r²SCAN gives a Si vacancy near the interface of SiO2 on 4H-SiC(11-20) (5.3 Å into the 4H-SiC from interface 2, at a site bonded to 4 C) (remark: one site in one model; a metastable level in HSE06; the defect moves or rebonds away from this site; the same calculation in HSE06 missed its lab check) an ε(+1/-1) − E_VBM, 4H-SiC of 1.35 eV.